## Sn2CaBaO6 (P4/mmm, no. 123)
DFT-PBE results
remark: doubtful: it includes the strain energy of another functional's geometry
energy of formation: -1.96 eV/atom

## VHfO4 (P2_1/c, no. 14)
DFT-PBEsol results
energy of formation: -2.98 eV/atom